Relaxed structures from a DFT study of Ca on Os's site at the I2 stacking fault on (0001) in Os (P63/mmc)

They can include metastable forms and reference structures, such as a clean host or a free molecule. Learned potentials proposed many of the starting structures, and made any amorphous part.

A guest at one site (CaOs143), relaxed in r2SCAN:
144
Lattice="8.2144 -4.7426 0 0 9.4852 0 -1.3691 -0.7904 25.9871" pbc="T T T"
Os 6.846 -3.953 2.104
Os 2.737 -1.58 2.101
Os 5.475 -1.581 2.107
Os 1.368 0.79 2.122
Os 4.106 0.79 2.104
Os 6.844 0.79 2.11
Os 0 3.161 2.101
Os 2.737 3.161 2.104
Os 5.476 3.161 2.105
Os 1.368 5.533 2.107
Os 4.106 5.532 2.11
Os -0.001 7.905 2.104
Os 4.108 -2.372 4.263
Os 6.844 -2.371 4.271
Os -0.003 -0.002 4.263
Os 2.74 -0.002 4.264
Os 5.477 -0.002 4.261
Os 1.368 2.373 4.264
Os 4.107 2.371 4.272
Os 6.841 2.369 4.261
Os 0 4.744 4.263
Os 2.737 4.744 4.261
Os 5.473 4.74 4.261
Os 1.369 7.113 4.271
Os 6.84 -3.949 6.416
Os 2.737 -1.588 6.417
Os 5.484 -1.586 6.44
Os 1.369 0.79 6.432
Os 4.113 0.794 6.418
Os 6.846 0.791 6.431
Os -0.007 3.164 6.417
Os 2.744 3.165 6.418
Os 5.468 3.157 6.438
Os 1.368 5.543 6.44
Os 4.108 5.533 6.431
Os 0 7.898 6.416
Os -0.023 -0.013 8.517
Os 2.763 -0.013 8.518
Os 1.37 2.4 8.518
Os 4.111 -2.37 8.565
Os 6.875 -2.388 8.597
Os 5.479 -0.002 8.564
Os 4.079 2.355 8.596
Os 6.843 2.373 8.564
Os 0.003 4.745 8.565
Os 2.738 4.746 8.564
Os 5.477 4.74 8.564
Os 1.369 7.148 8.597
Os 5.476 -1.585 10.735
Os 6.841 0.789 10.729
Os 5.47 3.158 10.734
Os 1.365 5.535 10.735
Os 4.104 5.53 10.729
Os 6.724 -3.974 10.753
Os 2.814 -1.675 10.754
Ca 1.366 0.789 10.846
Os 4.223 0.769 10.755
Os -0.044 3.275 10.754
Os 2.777 3.273 10.755
Os -0.08 7.81 10.753
Os 5.51 -3.141 13.013
Os 4.058 -0.763 12.968
Os 6.848 -0.821 13.009
Os 5.449 1.599 13.009
Os 1.369 3.896 12.968
Os 4.109 3.92 13.009
Os 6.899 3.983 12.97
Os 0.035 6.342 13.013
Os 2.713 6.341 13.009
Os 1.373 -0.882 13.099
Os -0.077 1.63 13.099
Os 2.82 1.628 13.096
Os 4.105 -2.371 15.173
Os 6.831 -2.363 15.182
Os -0.005 -0.003 15.181
Os 2.742 -0.002 15.18
Os 5.473 0 15.174
Os 1.369 2.376 15.18
Os 4.12 2.379 15.182
Os 6.847 2.373 15.172
Os -0.001 4.74 15.173
Os 2.737 4.74 15.174
Os 5.478 4.743 15.172
Os 1.369 7.097 15.182
Os 5.472 -3.163 17.315
Os 1.369 -0.79 17.321
Os 4.108 -0.791 17.306
Os 6.844 -0.786 17.313
Os 0 1.58 17.321
Os 2.737 1.58 17.323
Os 5.48 1.58 17.312
Os 1.369 3.953 17.306
Os 4.108 3.956 17.312
Os 6.846 3.953 17.306
Os -0.003 6.321 17.315
Os 2.741 6.32 17.313
Os 4.109 -2.37 19.483
Os 6.845 -2.37 19.473
Os -0.002 -0.001 19.483
Os 2.741 -0.001 19.48
Os 5.476 0 19.484
Os 1.37 2.374 19.48
Os 4.109 2.373 19.473
Os 6.846 2.373 19.481
Os 0.002 4.744 19.483
Os 2.738 4.742 19.484
Os 5.478 4.742 19.481
Os 1.369 7.113 19.473
Os 5.477 -3.162 21.637
Os 1.37 -0.79 21.635
Os 4.108 -0.79 21.631
Os 6.846 -0.79 21.635
Os 0.001 1.581 21.635
Os 2.738 1.581 21.638
Os 5.477 1.581 21.634
Os 1.37 3.953 21.631
Os 4.108 3.953 21.634
Os 6.847 3.953 21.632
Os 0.001 6.324 21.637
Os 2.738 6.324 21.635
Os 4.107 -2.371 23.788
Os 6.845 -2.371 23.782
Os 0 0 23.791
Os 2.739 0 23.784
Os 5.476 0 23.789
Os 1.37 2.372 23.784
Os 4.107 2.371 23.783
Os 6.845 2.371 23.786
Os 0 4.743 23.788
Os 2.738 4.742 23.789
Os 5.476 4.743 23.786
Os 1.369 7.114 23.782
Os 5.477 -3.162 25.946
Os 1.369 -0.79 25.939
Os 4.107 -0.79 25.942
Os 6.844 -0.79 25.943
Os 0 1.58 25.939
Os 2.738 1.581 25.948
Os 5.476 1.58 25.943
Os 1.369 3.952 25.942
Os 4.107 3.952 25.943
Os 6.846 3.953 25.937
Os 0 6.324 25.946
Os 2.738 6.323 25.943

A guest at one site (CaOs143), relaxed in r2SCAN:
144
Lattice="8.2144 -4.7426 0 0 9.4852 0 -1.3691 -0.7904 25.9871" pbc="T T T"
Os 6.843 -3.951 2.105
Os 2.736 -1.58 2.111
Os 5.474 -1.581 2.102
Os 1.371 0.791 2.104
Os 4.107 0.792 2.101
Os 6.845 0.789 2.099
Os -0.001 3.159 2.111
Os 2.739 3.161 2.101
Os 5.478 3.162 2.112
Os 1.368 5.532 2.102
Os 4.106 5.534 2.099
Os 0 7.902 2.105
Os 6.845 -2.361 4.248
Os 2.747 -0.005 4.249
Os 1.369 2.382 4.249
Os 6.836 2.365 4.249
Os 5.466 4.737 4.249
Os 1.378 7.109 4.248
Os 4.101 -2.369 4.27
Os -0.001 -0.001 4.278
Os 5.476 0 4.262
Os 4.111 2.374 4.268
Os -0.001 4.736 4.27
Os 2.738 4.742 4.262
Os 6.821 -3.939 6.367
Os 2.72 -1.57 6.442
Os 5.469 -1.578 6.424
Os 1.394 0.805 6.367
Os 4.112 0.795 6.423
Os 6.846 0.783 6.424
Os 0 3.14 6.442
Os 2.745 3.164 6.423
Os 5.496 3.173 6.443
Os 1.368 5.526 6.424
Os 4.101 5.537 6.424
Os 0 7.877 6.367
Os 4.105 -2.369 8.577
Os 6.818 -2.321 8.577
Os 2.797 -0.001 8.58
Os 5.478 0.001 8.583
Os 6.817 2.323 8.579
Os 1.397 2.423 8.58
Os 4.111 2.373 8.575
Os 0.002 4.74 8.577
Os 2.74 4.743 8.583
Os 5.42 4.743 8.579
Os 1.399 7.065 8.577
Ca 0.001 0.001 8.682
Os 2.692 -1.563 10.717
Os -0.008 3.113 10.717
Os 5.511 3.182 10.718
Os 5.458 -1.602 10.756
Os 4.096 0.817 10.757
Os 6.869 0.782 10.758
Os 2.756 3.139 10.757
Os 1.342 5.528 10.756
Os 4.112 5.558 10.758
Os 6.743 -3.896 10.874
Os 1.469 0.848 10.874
Os -0.002 7.787 10.874
Os 5.467 -3.157 13.006
Os 1.354 -0.777 13.001
Os 4.13 -0.777 13.022
Os 6.831 -0.776 13.02
Os 0.004 1.561 13.001
Os 2.743 1.583 13.004
Os 5.481 1.561 13.019
Os 1.392 3.965 13.022
Os 4.093 3.966 13.019
Os 6.865 3.964 13.008
Os 0 6.313 13.006
Os 2.744 6.304 13.02
Os 4.097 -2.366 15.176
Os 6.841 -2.371 15.182
Os 0 0 15.177
Os 2.739 0 15.18
Os 5.475 -0.001 15.165
Os 1.369 2.372 15.18
Os 4.115 2.376 15.178
Os 6.845 2.369 15.18
Os 0 4.731 15.176
Os 2.737 4.742 15.165
Os 5.474 4.743 15.18
Os 1.368 7.11 15.182
Os 5.475 -3.16 17.306
Os 1.369 -0.792 17.311
Os 4.107 -0.789 17.318
Os 6.843 -0.792 17.316
Os -0.001 1.582 17.311
Os 2.74 1.582 17.306
Os 5.477 1.58 17.313
Os 1.371 3.951 17.318
Os 4.106 3.953 17.313
Os 6.844 3.951 17.314
Os 0.001 6.321 17.306
Os 2.736 6.322 17.316
Os 4.107 -2.371 19.475
Os 6.846 -2.372 19.479
Os 0 0 19.472
Os 2.738 0.002 19.474
Os 5.477 0 19.469
Os 1.371 2.37 19.474
Os 4.11 2.373 19.478
Os 6.847 2.373 19.475
Os 0.001 4.742 19.475
Os 2.739 4.743 19.469
Os 5.478 4.743 19.475
Os 1.369 7.115 19.479
Os 5.477 -3.161 21.628
Os 1.37 -0.79 21.631
Os 4.108 -0.79 21.632
Os 6.845 -0.79 21.632
Os 0.001 1.581 21.631
Os 2.739 1.581 21.628
Os 5.477 1.581 21.631
Os 1.37 3.952 21.632
Os 4.107 3.953 21.631
Os 6.846 3.952 21.641
Os 0.001 6.323 21.628
Os 2.738 6.323 21.632
Os 4.107 -2.371 23.782
Os 6.845 -2.372 23.786
Os 0.001 0 23.777
Os 2.738 0.001 23.782
Os 5.476 0 23.779
Os 1.37 2.371 23.782
Os 4.108 2.372 23.786
Os 6.846 2.371 23.78
Os 0.001 4.742 23.782
Os 2.738 4.743 23.779
Os 5.476 4.743 23.78
Os 1.368 7.114 23.786
Os 5.477 -3.161 25.932
Os 1.368 -0.791 25.933
Os 4.107 -0.791 25.94
Os 6.845 -0.791 25.938
Os -0.001 1.58 25.933
Os 2.739 1.581 25.936
Os 5.476 1.582 25.933
Os 1.369 3.952 25.94
Os 4.108 3.951 25.933
Os 0.001 6.324 25.932
Os 2.737 6.324 25.938
Os 6.845 3.952 25.951

A guest at one site (CaOs143), relaxed in r2SCAN:
144
Lattice="8.2144 -4.7426 0 0 9.4852 0 -1.3691 -0.7904 25.9871" pbc="T T T"
Os 6.833 -3.945 2.089
Os 2.736 -1.595 2.088
Os 5.48 -1.584 2.106
Os 1.368 0.79 2.114
Os 4.118 0.798 2.088
Os 6.844 0.79 2.102
Os -0.013 3.167 2.088
Os 2.75 3.168 2.088
Os 5.471 3.159 2.105
Os 1.368 5.538 2.106
Os 4.107 5.532 2.102
Os 0 7.89 2.089
Os -0.037 -0.021 4.187
Os 2.773 -0.021 4.186
Os 1.368 2.412 4.186
Os 4.113 -2.368 4.258
Os 6.861 -2.381 4.281
Os 5.475 -0.007 4.258
Os 4.089 2.361 4.281
Os 6.838 2.375 4.258
Os 0.005 4.746 4.258
Os 2.731 4.745 4.258
Os 5.475 4.734 4.258
Os 1.368 7.133 4.281
Os 6.785 -3.952 6.445
Os 2.769 -1.634 6.446
Os 5.476 -1.582 6.447
Ca 1.37 0.791 6.427
Os 4.168 0.79 6.445
Os 6.845 0.79 6.447
Os -0.03 3.215 6.446
Os 2.768 3.214 6.445
Os 5.476 3.161 6.448
Os 1.368 5.534 6.447
Os 4.107 5.533 6.447
Os -0.03 7.852 6.445
Os 4.116 -2.372 8.602
Os 6.864 -2.38 8.58
Os 5.482 -0.006 8.603
Os 4.091 2.362 8.58
Os 6.838 2.371 8.603
Os 5.472 4.737 8.603
Os 0.004 4.751 8.602
Os 2.736 4.751 8.603
Os 1.371 7.135 8.58
Os -0.025 -0.015 8.667
Os 2.765 -0.014 8.668
Os 1.37 2.401 8.668
Os 1.363 0.787 10.737
Os 6.829 -3.963 10.778
Os 2.75 -1.589 10.78
Os 5.47 -1.58 10.751
Os 4.121 0.777 10.778
Os 6.84 0.787 10.761
Os -0.001 3.176 10.78
Os 2.734 3.18 10.778
Os 5.477 3.162 10.756
Os 1.367 5.527 10.751
Os 4.101 5.53 10.761
Os -0.018 7.895 10.778
Os 5.488 -3.158 13.015
Os 1.373 -0.807 13.02
Os 4.105 -0.786 13.009
Os 6.852 -0.795 13.014
Os -0.012 1.593 13.02
Os 2.758 1.592 13.022
Os 5.472 1.585 13.012
Os 1.372 3.948 13.009
Os 4.109 3.946 13.012
Os 6.855 3.957 13.011
Os 0.009 6.332 13.015
Os 2.738 6.332 13.014
Os 4.106 -2.372 15.173
Os 6.843 -2.371 15.171
Os 0 0 15.172
Os 2.736 0 15.169
Os 5.476 -0.001 15.174
Os 1.368 2.37 15.169
Os 4.107 2.371 15.172
Os 6.844 2.37 15.172
Os -0.002 4.742 15.173
Os 2.737 4.743 15.174
Os 5.474 4.742 15.172
Os 1.368 7.112 15.171
Os 5.476 -3.163 17.308
Os 1.368 -0.79 17.307
Os 4.106 -0.791 17.305
Os 6.844 -0.79 17.307
Os 0 1.58 17.307
Os 2.736 1.58 17.309
Os 5.476 1.58 17.306
Os 1.368 3.951 17.305
Os 4.106 3.953 17.306
Os 6.846 3.953 17.304
Os -0.001 6.324 17.308
Os 2.738 6.322 17.307
Os 4.109 -2.37 19.471
Os 6.846 -2.371 19.47
Os 0 0 19.479
Os 2.74 0 19.47
Os 5.476 0 19.472
Os 1.37 2.373 19.47
Os 4.108 2.372 19.469
Os 6.846 2.373 19.471
Os 0.002 4.743 19.471
Os 2.738 4.742 19.472
Os 5.478 4.742 19.471
Os 1.37 7.114 19.47
Os 5.476 -3.161 21.628
Os 1.37 -0.79 21.625
Os 4.108 -0.791 21.626
Os 6.846 -0.789 21.626
Os 0.001 1.581 21.625
Os 2.739 1.581 21.628
Os 5.477 1.581 21.625
Os 1.369 3.953 21.626
Os 4.108 3.952 21.625
Os 6.847 3.953 21.625
Os 0 6.323 21.628
Os 2.74 6.323 21.626
Os 4.107 -2.371 23.776
Os 6.845 -2.372 23.772
Os 0.001 0 23.789
Os 2.738 0.001 23.772
Os 5.476 0 23.778
Os 1.37 2.37 23.772
Os 4.107 2.371 23.774
Os 6.847 2.372 23.773
Os 0 4.743 23.776
Os 2.738 4.743 23.778
Os 5.477 4.743 23.773
Os 1.369 7.114 23.772
Os 5.476 -3.162 25.938
Os 1.372 -0.792 25.935
Os 4.108 -0.792 25.933
Os 6.846 -0.788 25.933
Os 0 1.585 25.935
Os 2.738 1.581 25.938
Os 5.474 1.581 25.932
Os 1.368 3.954 25.933
Os 4.106 3.95 25.932
Os 6.843 3.951 25.935
Os 0 6.324 25.938
Os 2.74 6.323 25.933

A guest at one site (CaOs143), relaxed in r2SCAN:
144
Lattice="8.2144 -4.7426 0 0 9.4852 0 -1.3691 -0.7904 25.9871" pbc="T T T"
Os 6.785 -3.952 2.116
Os 2.767 -1.634 2.115
Os 5.475 -1.581 2.115
Ca 1.369 0.791 2.122
Os 4.167 0.791 2.116
Os 6.844 0.79 2.115
Os -0.032 3.213 2.115
Os 2.768 3.214 2.116
Os 5.476 3.161 2.114
Os 1.368 5.532 2.115
Os 4.106 5.532 2.115
Os -0.03 7.851 2.116
Os 4.112 -2.369 4.293
Os 6.863 -2.382 4.268
Os 5.476 -0.007 4.294
Os 4.089 2.361 4.268
Os 6.838 2.374 4.293
Os 0.004 4.746 4.293
Os 2.732 4.746 4.294
Os 5.475 4.735 4.293
Os 1.369 7.134 4.268
Os -0.036 -0.021 4.367
Os 2.772 -0.021 4.368
Os 1.368 2.412 4.368
Os 1.369 0.79 6.446
Os 6.835 -3.944 6.472
Os 2.736 -1.594 6.473
Os 5.483 -1.585 6.452
Os 4.118 0.799 6.472
Os 6.846 0.791 6.457
Os -0.013 3.167 6.473
Os 2.751 3.167 6.472
Os 5.47 3.158 6.454
Os 1.369 5.541 6.452
Os 4.108 5.533 6.457
Os 0.002 7.891 6.472
Os 4.111 -2.372 8.598
Os 6.846 -2.371 8.596
Os -0.002 -0.001 8.596
Os 2.741 -0.001 8.598
Os 5.478 -0.001 8.599
Os 1.37 2.374 8.598
Os 4.108 2.372 8.596
Os 6.844 2.372 8.599
Os 0.002 4.746 8.598
Os 2.738 4.745 8.599
Os 5.476 4.741 8.599
Os 1.37 7.114 8.596
Os 1.363 0.787 10.738
Os 6.844 -3.962 10.763
Os 2.741 -1.581 10.764
Os 5.468 -1.578 10.758
Os 4.106 0.781 10.763
Os 6.839 0.787 10.753
Os 0.001 3.164 10.764
Os 2.729 3.166 10.763
Os 5.477 3.162 10.761
Os 1.368 5.525 10.758
Os 4.101 5.529 10.753
Os -0.01 7.908 10.763
Os 5.487 -3.158 13.007
Os 1.378 -0.797 13.004
Os 4.107 -0.79 12.999
Os 6.853 -0.796 13.004
Os -0.001 1.592 13.004
Os 2.745 1.585 13.008
Os 5.475 1.589 13.002
Os 4.113 3.947 13.002
Os 1.369 3.952 12.999
Os 6.845 3.952 12.999
Os 0.008 6.331 13.007
Os 2.737 6.333 13.004
Os 4.107 -2.373 15.161
Os 6.845 -2.372 15.161
Os -0.001 0 15.167
Os 2.737 0.001 15.162
Os 5.475 -0.001 15.162
Os 1.369 2.37 15.162
Os 4.106 2.37 15.161
Os 6.845 2.37 15.161
Os -0.001 4.743 15.161
Os 2.737 4.742 15.162
Os 5.475 4.743 15.161
Os 1.368 7.114 15.161
Os 5.476 -3.163 17.301
Os 1.368 -0.79 17.295
Os 4.107 -0.791 17.295
Os 6.844 -0.789 17.298
Os 0 1.58 17.295
Os 2.737 1.58 17.301
Os 5.477 1.58 17.297
Os 1.369 3.952 17.295
Os 4.107 3.953 17.297
Os 6.846 3.953 17.294
Os -0.001 6.323 17.301
Os 2.739 6.322 17.298
Os 4.109 -2.371 19.459
Os 6.846 -2.372 19.455
Os 0.001 0.001 19.477
Os 2.738 0.001 19.456
Os 5.477 0.001 19.463
Os 1.37 2.371 19.456
Os 4.108 2.372 19.457
Os 6.847 2.373 19.457
Os 0.001 4.744 19.459
Os 2.739 4.743 19.463
Os 5.479 4.743 19.457
Os 1.369 7.115 19.455
Os 5.477 -3.161 21.624
Os 1.373 -0.792 21.619
Os 4.109 -0.791 21.615
Os 6.846 -0.788 21.616
Os 0.001 1.585 21.619
Os 2.739 1.581 21.624
Os 5.475 1.581 21.615
Os 1.369 3.954 21.615
Os 4.106 3.951 21.615
Os 6.844 3.951 21.619
Os 0.001 6.323 21.624
Os 2.741 6.323 21.616
Os 4.113 -2.374 23.779
Os 6.833 -2.366 23.758
Os 0.001 0 23.783
Os 2.75 0.008 23.758
Os 5.477 0 23.775
Os 1.381 2.377 23.758
Os 4.102 2.369 23.777
Os 6.846 2.358 23.759
Os 0 4.749 23.779
Os 2.738 4.743 23.775
Os 5.465 4.75 23.759
Os 1.368 7.101 23.758
Os 2.744 -3.16 25.93
Os 1.402 -0.809 25.859
Os 4.109 -0.796 25.929
Os 0 1.619 25.859
Os 5.47 1.583 25.929
Os 4.106 3.946 25.929
Os 6.812 3.933 25.859
Os -1.365 3.956 25.93
Os 1.365 3.956 25.929
Os 5.494 -3.172 25.953
Os 2.72 1.57 25.954
Os 0 6.344 25.953

A guest at one site (CaOs143), relaxed in r2SCAN:
144
Lattice="8.2144 -4.7426 0 0 9.4852 0 -1.3691 -0.7904 25.9871" pbc="T T T"
Os 2.72 -1.571 2.108
Os 5.469 -1.584 2.134
Os 4.108 0.798 2.134
Os 6.85 0.786 2.135
Os -0.001 3.141 2.108
Os 2.745 3.158 2.134
Os 5.494 3.172 2.107
Os 1.363 5.528 2.134
Os 4.105 5.54 2.135
Os 6.81 -3.933 2.204
Os 1.402 0.81 2.204
Os 0 7.864 2.204
Os 4.101 -2.369 4.284
Os 6.846 -2.358 4.306
Os -0.001 -0.001 4.276
Os 2.749 -0.008 4.304
Os 5.475 0 4.288
Os 1.368 2.385 4.304
Os 4.112 2.374 4.286
Os 6.832 2.364 4.305
Os -0.001 4.736 4.284
Os 2.737 4.742 4.288
Os 5.463 4.734 4.305
Os 1.381 7.108 4.306
Os 6.843 -3.95 6.457
Os 2.739 -1.581 6.452
Os 5.475 -1.579 6.458
Os 1.372 0.792 6.458
Os 4.109 0.791 6.459
Os 6.846 0.789 6.46
Os 0 3.162 6.452
Os 2.74 3.163 6.459
Os 5.477 3.162 6.452
Os 1.37 5.531 6.458
Os 4.106 5.534 6.46
Os 0 7.901 6.457
Os 4.107 -2.37 8.596
Os 6.846 -2.371 8.599
Os 0 0 8.582
Os 2.739 -0.001 8.598
Os 5.477 0 8.594
Os 1.369 2.372 8.598
Os 4.109 2.372 8.597
Os 6.845 2.373 8.598
Os 0.001 4.742 8.596
Os 2.739 4.743 8.594
Os 5.478 4.741 8.598
Os 1.37 7.115 8.599
Os 2.73 -1.584 10.747
Os -0.007 3.156 10.747
Os 5.469 3.157 10.748
Os 6.837 -3.947 10.753
Os 5.474 -1.586 10.751
Os 1.368 0.79 10.757
Os 4.102 0.792 10.751
Os 6.845 0.791 10.753
Os 2.737 3.156 10.751
Os 1.364 5.534 10.751
Os 4.107 5.532 10.753
Os 0 7.894 10.753
Os 5.477 -3.161 12.998
Os 1.37 -0.784 12.998
Os 4.114 -0.786 13.002
Os 6.846 -0.782 13.001
Os 0.006 1.578 12.998
Os 2.736 1.58 12.997
Os 5.483 1.578 13
Os 1.377 3.956 13.002
Os 4.108 3.959 13
Os 6.853 3.956 13.013
Os 0.001 6.323 12.998
Os 2.746 6.32 13.001
Os 4.105 -2.371 15.157
Os 6.844 -2.371 15.158
Os -0.001 -0.001 15.155
Os 2.738 -0.001 15.157
Os 5.475 -0.001 15.156
Os 1.368 2.371 15.157
Os 4.107 2.371 15.159
Os 6.845 2.371 15.154
Os -0.001 4.741 15.157
Os 2.737 4.742 15.156
Os 5.476 4.742 15.154
Os 1.368 7.113 15.158
Os 5.477 -3.162 17.287
Os 1.368 -0.791 17.288
Os 4.106 -0.791 17.294
Os 6.845 -0.791 17.291
Os -0.001 1.58 17.288
Os 2.738 1.581 17.29
Os 5.476 1.581 17.288
Os 1.368 3.951 17.294
Os 4.107 3.951 17.288
Os 6.845 3.952 17.306
Os 0 6.324 17.287
Os 2.737 6.324 17.291
Os 4.106 -2.371 19.457
Os 6.846 -2.372 19.463
Os 0.004 0.003 19.458
Os 2.74 0.003 19.456
Os 5.478 -0.001 19.456
Os 1.372 2.371 19.456
Os 4.109 2.373 19.464
Os 6.846 2.367 19.458
Os 0 4.741 19.457
Os 2.738 4.744 19.456
Os 5.473 4.745 19.458
Os 1.369 7.115 19.463
Os 5.478 -3.148 21.603
Os 1.381 -0.798 21.603
Os 4.108 -0.79 21.617
Os 6.846 -0.796 21.623
Os 0 1.595 21.603
Os 2.743 1.584 21.623
Os 5.465 1.575 21.604
Os 4.096 3.945 21.604
Os 1.37 3.953 21.617
Os 6.846 3.953 21.627
Os 0.013 6.318 21.603
Os 2.734 6.327 21.623
Os 0.033 0.019 23.7
Os 6.846 2.335 23.699
Os 5.445 4.761 23.699
Os 4.102 -2.372 23.768
Os 6.845 -2.392 23.792
Os 2.74 0.006 23.768
Os 5.48 -0.004 23.768
Os 1.376 2.37 23.768
Os 4.126 2.382 23.792
Os -0.003 4.738 23.768
Os 2.736 4.748 23.768
Os 1.351 7.124 23.792
Os 5.446 -3.108 25.947
Os 1.43 -0.791 25.947
Os 4.107 -0.79 25.947
Os 6.846 -0.79 25.947
Os 5.445 1.527 25.947
Os 0.03 1.634 25.947
Os 2.738 1.581 25.947
Os 1.369 3.952 25.947
Os 4.045 3.952 25.947
Os 0.032 6.27 25.947
Os 2.738 6.324 25.947
Ca 6.844 3.951 25.95
